Simulation summary

Within HSE06 on r2SCAN geometries, an O atom (bonded to 1 In, 1 Ga and 1 Zn; to 1 In, 1 Ga and 2 Zn without the defect; 3.09 Å from the defect) at an O vacancy (charge +2; the missing O was bonded to 2 In, 1 Ga and 1 Zn; nearest metals Ga at 2.2 Å, In at 2.3 Å, In at 2.6 Å, Zn at 3.7 Å and Zn at 3.7 Å) in amorphous InGaZnO4 of low density (5.53 g/cm³) (remark: such values missed their lab check; a learned potential made the glass; includes a lasting rearrangement of the glass) is found to have a ¹⁷O quadrupolar coupling constant C_Q of 5.05 MHz.